When V4MgCu3O14 (space group #1) is calculated with r2SCAN+U (remark: the magnetic order is undecided), the net moment is 0.05 μB per atom.
When Sn3AuSe2 (space group #129) is calculated with DFT (r2SCAN), the net moment is 0.00 μB per atom.
When La2Sr2O5 (space group #64) is calculated with hybrid DFT (HSE06), the net moment is 0.00 μB per atom.
When Ta3HoO9 (space group #11) is calculated with DFT (r2SCAN) (remark: 4f moments left out), the net moment is 0.00 μB per atom.
We ran DFT (r2SCAN) on Ca2Cu3Ge5 (space group Ibam) and found that its net moment is 0.00 μB per atom.
We ran optB86b-vdW on HgRb2Cl2F2 (space group #139) and found that its net moment is 0.00 μB per atom.
When Ni8Fe (space group #12) is calculated with DFT (r2SCAN), the net moment is 0.96 μB per atom.
We ran DFT (r2SCAN) on tetragonal Fe8Sr8O23 (remark: the magnetic order is undecided) and found that its net moment is 0.41 μB per atom.